DFT results

Calculations on C5H8Te3 (C2/c, no. 15) with HSE06+D3 yield a shortest distance from Te to its first shell of neighbours of 2.013 Å and a longest distance from Te to its first shell of neighbours of 2.174 Å. With LDA, we obtain for CdGa2 (I4/mmm, no. 139) an energy of formation of 0.09 eV/atom. Calculations on MgZnSe2 (R3m, no. 160) (+2.4% biaxial strain parallel to (10-10)) with PBEsol yield a volume of 24.8 Å³/atom. Calculations on Au2Cu3NiGa2 (Amm2, no. 38) with PBEsol yield a calculated band gap of 0.00 eV. With PBEsol, we obtain for HfPdNiAl (P-6m2, no. 187) a volume of 15.3 Å³/atom. With HSE06, we obtain for Ti4N2O5 (I4cm) (on the lattice of Zr4N2O5) a calculated band gap of 2.68 eV. With optB88-vdW, we obtain for TaNbPt8 (Cmmm, no. 65) (remark: doubtful: the average over energy may be far from the value at the Fermi level itself, and can even change the other way) a density of states within about 0.2 eV of the Fermi level of 1.228 states/eV per atom. Calculations on Mo2WCo3AlGe2 (Pm) with HISS yield a calculated band gap of 0.00 eV. With HSEsol, we obtain for Ba3MnBi2O9 (P-3m1, no. 164) a net moment of 0.22 μB/atom. Calculations on Ag2HgSnSTe3 (Cm, no. 8) with PBEsol0 (remark: doubtful) yield a calculated smallest direct gap of 0.926 eV. Calculations on Ti3VMoN5 (R3m, no. 160) with PBEsol yield a density of 6.498 g/cm³, a mean distance to the nearest neighbour of 2.084 Å, a lattice constant a of 2.947 Å, a lattice constant c of 36.75 Å and a mean distance from the Mo site to its 6 nearest neighbours of 2.163 Å. With MACE-MPA-0 (machine-learned potential), we obtain for Co4Rh5Zn (P4/mmm, no. 123) an elastic constant C44 of 127.4 GPa, a Poisson's ratio (Hill average) of 0.295, a longitudinal speed of sound in a polycrystal of 5.688 km/s, a transverse speed of sound in a polycrystal of 3.065 km/s and an elastic Debye temperature of 432.1 K. With rMS-RPBEl, we obtain for CeAg3Bi2 (P-3m1, no. 164) a net moment of 0.17 μB/atom. With HSE06, we obtain for Ba2Si3O8 (P21) (+1.5% biaxial strain in the (001) plane) (remark: doubtful) a hole mass (harmonic mean over directions) of 5.063 m_e. With PET-MAD-S 1.6 (machine-learned potential), we obtain for Fr2HfCl6 (P-3m1) a volume of 32.0 Å³/atom. With r2SCAN50, we obtain for germanium(IV) sulfide (P42/nmc, no. 137) a calculated band gap of 5.03 eV. When GeS2 (amorphous) is measured, the optical gap is 3.07 eV.